Calculated properties

two-step thermal ALD of Cu on Cu(111), with a [CuI]3 dose followed by a HCHO dose (doses: 10 Pa for 2 s then 100 Pa for 10 s, with 5 s purges) was studied in a mean-field microkinetic model on optB88-vdW//rev-vdW-DF2 (worse than guessing on published processes) (remark: this model missed its lab check; growth may be false or begin too cold, as the functionals may put it too far downhill; no growth of Cu), where its net Cu loading per cycle at T = 100 °C equals 0.00 atoms/nm² and its net Cu loading per cycle at T = 200 °C equals 0.00 atoms/nm².